DFT results

Compound  Space group  System  Functional  Result
paraelectric SbSI  Pnma  (101) surface  the study of adsorption in HSE06 (starting from r2SCAN+rVV10's structures)  E_ads of CO (HSE06) -0.07 eV
ScWN₃  No. 161  -  r2SCAN meta-GGA  ionisation energy of a hydrogen-like donor 3.3 meV; donor Bohr radius 37.2 angstrom; static relative permittivity εr screening a point charge 59.4
UZr₃N₄  No. 13  -  r2SCAN meta-GGA  E_f -1.83 eV per atom
orthorhombic YPdAl  -  -  r2SCAN meta-GGA  E_f -0.92 eV per atom
Zr₅NbC₆  No. 12  -  DFT-LDA  total magnetic moment per atom 0.00 Bohr magnetons per atom
LuGa₁₁Al₄P₁₆  No. 121  -  r2SCANh  V/N 20.8 Å³/atom
Bi₃Ga₅O₁₂  No. 230  neutral vacancy on the gallium sublattice, Ga-rich conditions  r2SCAN meta-GGA  E_form 7.30 eV
Cu₈Al₁₅SbO₃₂  No. 12  -  r2SCAN+U  shear modulus G 84 GPa; Young's modulus of elasticity 219 GPa